[DFT (r2SCAN)] Ti2Ni (100) (Fd-3m): WF = 3.66 eV
[DFT (r2SCAN)] MnNi3 (I4/mmm), (116) surface: WF = 4.47 eV
[DFT (r2SCAN)] Li4Pt3Si (10-10) (R32): WF = 3.65 eV
[DFT (r2SCAN)] Li3SrPd (011) (P21/m): WF = 2.54 eV